1. Ag2Au7 (space group P-31m): N12 (remark: doubtful) density of states within about 0.4 eV of the Fermi level 0.325 states/eV per atom
2. ZnIr2Zr (space group Fm-3m): r2SCAN+SOC density of states within about 0.4 eV of the Fermi level 0.187 states/eV per atom
3. AlWTi2 (space group Fm-3m), neutral W on the Al site (W_{Al}), periodic cell with 32 atoms: r2SCAN+SOC (remark: doubtful: the average over energy may be far from the value at the Fermi level itself, and can even change the other way) density of states within about 0.4 eV of the Fermi level 0.785 states/eV per atom
4. Ba4AgZn3 (space group Pmm2), neutral Ag vacancy, 32-atom cell: r2SCAN density of states within about 0.4 eV of the Fermi level 0.959 states/eV per atom
5. Mg5Pt3 (space group P-1), neutral Pt vacancy (8-fold site), 32-atom cell: HSE06 density of states within about 0.4 eV of the Fermi level 0.294 states/eV per atom
6. Sr6Ag6Zn15Ga (space group P1): r2SCAN density of states within about 0.4 eV of the Fermi level 0.429 states/eV per atom
7. V5Ti (space group P2/m): HISS (remark: doubtful: it relaxed to a cell whose proportions differ from the given one's by over 8%) density of states within about 0.4 eV of the Fermi level 1.032 states/eV per atom
8. Ca2Ru3CoB4 (space group P-4m2): optB88-vdW density of states within about 0.4 eV of the Fermi level 0.455 states/eV per atom
9. Au3Lu (space group Pmmn): PBEsol density of states within about 0.4 eV of the Fermi level 0.349 states/eV per atom, shear modulus (Hill average) 39.79 GPa, Young's modulus (Hill average) 108.7 GPa, Poisson's ratio (Hill average) 0.366, longitudinal speed of sound in a polycrystal 3.309 km/s, transverse speed of sound in a polycrystal 1.521 km/s
10. TaNi14Ga (space group P4/mmm), Pd substituting for Ni (site 1 of 5), 1 in 28: r2SCAN density of states within about 0.4 eV of the Fermi level 0.991 states/eV per atom, spin polarisation near the Fermi level -61.50 %, net spin moment of the cell 12.36 μB, largest spin moment on one atom 0.951 μB
11. Mn3Fe3Co2Ni2 (space group P4mm): r2SCAN density of states within about 0.4 eV of the Fermi level 0.896 states/eV per atom, spin polarisation near the Fermi level -16.06 %, largest spin moment on one atom 3.215 μB
12. ZnCu6Pt (space group P4/mmm), neutral Zn on the Cu site (Zn_{Cu}) (site 1 of 2), periodic cell with 32 atoms: HSE06 density of states within about 0.4 eV of the Fermi level 0.216 states/eV per atom
13. ZnCu4Zr (space group F-43m), neutral vacant Zr site (Va_{Zr}), periodic cell with 24 atoms: WC density of states within about 0.4 eV of the Fermi level 0.491 states/eV per atom
14. Al13Ba7 (space group P-3m1), Ga-on-Al substitution (Ga_{Al}) (6-fold site), sublattice concentration 1/26: r2SCAN density of states within about 0.4 eV of the Fermi level 0.432 states/eV per atom
15. Co4MoTa (space group C2/m): r2SCAN density of states within about 0.4 eV of the Fermi level 1.090 states/eV per atom, spin polarisation near the Fermi level -13.01 %, largest spin moment on one atom 1.846 μB
16. Sc10Ge4N3 (space group I4/mmm), neutral vacant Ge site (Va_{Ge}) (12-fold site), periodic cell with 34 atoms: PBEsol density of states within about 0.4 eV of the Fermi level 0.690 states/eV per atom
17. TiV3N4 (space group Pm-3m): r2SCAN density of states within about 0.4 eV of the Fermi level 0.759 states/eV per atom
18. CaYAuSn (space group F-43m), Zr substituting for Ca, 25% Zr: HSE03 density of states within about 0.4 eV of the Fermi level 0.501 states/eV per atom
19. LaInAl (space group P31m): vdW-DF2 density of states within about 0.4 eV of the Fermi level 0.636 states/eV per atom
20. In3NiRh2Mg3 (space group P-62m), neutral In on the Mg site (In_{Mg}), periodic cell with 27 atoms: SOGGA density of states within about 0.4 eV of the Fermi level 0.467 states/eV per atom
21. Ga2PdRhSc4 (space group R-3m), neutral Ga on the Sc site (Ga_{Sc}) (next to 4 Ga, 1 Pd and 3 Rh), periodic cell with 32 atoms: r2SCAN density of states within about 0.4 eV of the Fermi level 0.567 states/eV per atom
22. CsRbLiCdF6 (space group F-43m): PBEsol (remark: doubtful) density of states within about 0.4 eV of the Fermi level 0.781 states/eV per atom
23. Mo3Nb2Ti (space group P4/mmm), Cr-on-Nb substitution (Cr_{Nb}), sublattice concentration 1/8: BEEF-vdW density of states within about 0.4 eV of the Fermi level 1.041 states/eV per atom
24. Ru2CoNi3Al6 (space group P3m1), neutral Al-on-Ru antisite (next to 8 Al, 3 Ni and 3 Ru), 48-atom cell: PBEsol density of states within about 0.4 eV of the Fermi level 0.445 states/eV per atom